Computed values

crystal  space group  case  method  remark  lattice thermal conductivity at 200 K [W/(m K)]  lattice thermal conductivity at 400 K [W/(m K)]  lattice thermal conductivity at 600 K [W/(m K)]
4H-carborundum  P6₃mc, No. 186  substitutional Au on the C site, 4H, hexagonal carbon site, +1 charge state, defect density 1e20 cm⁻³, electron-phonon scattering neglected, isotropic average  HSE06 (partly with r2SCAN force constants) + T-matrix and Boltzmann transport  the same calculation in r2SCAN missed its lab check on dopants that give free carriers; the defect's scattering is probably a little low; from a small supercell, whose images affect the defect strongly  98.2  75.2  61.6
zinc-blende boron nitride  -  substitutional S on the N site, defects of charge +1 at 1 × 10²⁰ cm⁻³, no scattering by free electrons or holes  PBEsol (partly with r2SCAN force constants) + T-matrix and Boltzmann transport  the same calculation in r2SCAN missed its lab check on dopants that give free carriers; the defect's scattering is probably a little low  1070  409  310
alpha-aluminum(III) oxide  R3̄c, No. 167  substitutional Pt on the Al site, q = +1, defect density 1×10²⁰ cm⁻³, without phonon-carrier scattering, orientational average  HSE06 (partly with r2SCAN force constants) + T-matrix and Boltzmann transport  the same calculation in r2SCAN missed its lab check on dopants that give free carriers; the defect's scattering is probably a little low  37.1  19.0  13.4
gallium mononitride (GaN)  -  substitutional Cr on the Ga site, charge state +1, 2 unpaired electrons, free-carrier scattering neglected, defect concentration 1 × 10²⁰ cm⁻³, directionally averaged  r2SCAN + T-matrix and Boltzmann transport  this method missed its lab check on dopants that give free carriers; the defect's scattering is probably a little low; leaves out scattering by the defect's spin or reorientation; the change in the bonds probably reaches beyond the atoms calculated  308  138  90.4